Calculated properties

We ran r²SCAN on La on the W site in hexagonal tungsten disilicide (P6₂22) (1/9 substitution) and found that its substitution energy E_sub is 4.32 eV.

When intermetallic Pd₂Au₃Sn₂(010) surface (C2/m) (8.7 Å thick layer) is calculated with GGA-PBEsol, the mean distance to the closest neighbouring atom is 2.719 Å, the film thickness t from the outermost nuclear positions is 6.861 Å and the smallest interatomic separation is 2.615 Å.

When the (001) surface of Ti2VSi6 (C222) (12.9 Å film) is calculated with r²SCAN, the work function Φ is 3.64 eV.

When ZrNbO4 (C2/m) is calculated with GGA-PBEsol, the volume is 13.8 Å^3/atom.

We ran PBEsol+DMFT on magnesium hafnium titanium oxide (Mg₂Hf₃TiO₁₀) (Cm) and found that its largest long-lived d-shell local moment in the paramagnetic state is 0.000 μB and its maximum instantaneous local moment of a d shell is 1.163 μB.

We ran GGA-PBEsol on a neutral Sn vacancy (4-fold site) in Ca2Pt4ZnSn3 (P-4m2) (30-atom cell, from the pure elements) and found that its formation energy E_f is 2.17 eV.

When Al substituting for Hg (next to 2 Se and 2 Te) in Hg2Zn4SeTe5 (Cm) (1 in 6) is calculated with mBEEF, the computed largest Eg near the Fermi energy is 0.652 eV and the computed HOMO-LUMO energy gap ΔEHL is 0.000 eV.

We ran r²SCAN on a neutral vacancy on the Zn sublattice (site 5 of 7) in MgZn₇S₅Se₃ (Cm) (32-atom supercell, referenced to the pure elements) and found that its formation energy E_f is 4.24 eV.

When a neutral Te-on-P antisite defect in La₂PTe (R3m) (cell size N_atoms = 28) is calculated with GGA-PBEsol, the mean density of states in a window of roughly ±0.4 eV centred on EF is 0.499 states/eV per atom.

When V2AlFe5 (C222) is calculated with GGA-PBEsol (remark: doubtful), the volume is 11.5 Å^3/atom.

When a neutral vacancy on the Te sublattice (site 1 of 4) in CdZn₄SeTe₄ (Cm) (cell size N_atoms = 30) is calculated with HSE, the computed largest Eg near the Fermi energy is 0.871 eV and the computed HOMO-LUMO energy gap ΔEHL is 0.871 eV.

When silver gallium tin selenide (Ag₂GaSnSe₄) (I-4) is calculated with GGA-PBEsol, the mean density of states in a window of roughly ±0.4 eV centred on EF is 0.305 states/eV per atom.

When yttrium silver silicide (Y₃Ag₂Si₄) (C2/m) is calculated with optPBE-vdW, the mean density of states in a window of roughly ±0.4 eV centred on EF is 0.382 states/eV per atom.

We ran GGA-PBEsol on Te on the Bi site in lutetium bismuth oxide (Lu₃BiO₃) (C2/m) (1/4 substitution) and found that its mean density of states in a window of roughly ±0.4 eV centred on EF is 0.159 states/eV per atom.

When Pt substituting for Ni (site 1 of 3) in Co4Ni3Cu3 (P3m1) (8.33% Pt) is calculated with r²SCAN, the mean density of states in a window of roughly ±0.4 eV centred on EF is 0.798 states/eV per atom, the spin polarization P close to the Fermi level is -63.30 %, the total spin magnetic moment of the cell is 36.1 μB and the max. atomic spin moment ms is 1.978 μB.

We ran r2SCAN+rVV10 on orthorhombic dichromium boride(010) surface (5.5 Å thick layer) (remark: doubtful: it includes the strain energy of another functional's geometry) and found that its surface energy σ is 4.09 J/m2.

When BaSrZnP2 (Cmc21) is calculated with HSE, the computed band gap Eg is 1.35 eV.

When a (100)-oriented surface of potassium manganese telluride (KMnTe₂) (I-4m2) (4.3 Å thick layer) is calculated with r²SCAN, the work function Φ is 5.00 eV.

We ran HSE on a neutral Se-on-Si antisite in Na2BaSiSe4 (I-42m) (32-atom cell, from the pure elements) (remark: doubtful: it includes the strain energy of another functional's geometry) and found that its formation energy E_f is 3.63 eV.

When B2 ScZn(110) surface (Pm-3m) (7.0 Å thick layer) is calculated with GGA-PBEsol, the mean density of states in a window of roughly ±0.2 eV centred on EF is 1.066 states/eV per atom.

We ran HSE on a neutral vacancy on the Hf sublattice in intermetallic HfCo₂Ga (Fm-3m) (cell size N_atoms = 32) (remark: doubtful) and found that its mean density of states in a window of roughly ±0.4 eV centred on EF is 0.457 states/eV per atom, its spin polarization P close to the Fermi level is -19.60 %, its total spin magnetic moment of the cell is 20.71 μB and its max. atomic spin moment ms is 1.749 μB.

When Na2Li2ZrS3O (Cm) is calculated with GGA-PBEsol, the volume is 17.5 Å^3/atom.

We ran r²SCAN on a (0001)-oriented surface of vanadium carbide (V₃C₂) (R-3c) (4.6 Å thick layer) and found that its mean distance to the closest neighbouring atom is 1.918 Å, its film thickness t from the outermost nuclear positions is 4.048 Å and its smallest interatomic separation is 1.899 Å.

We ran DD-r2SCANH on cadmium zinc telluride (CdZn₂Te₃) (P3m1) and found that its computed largest Eg near the Fermi energy is 1.994 eV and its computed HOMO-LUMO energy gap ΔEHL is 1.994 eV.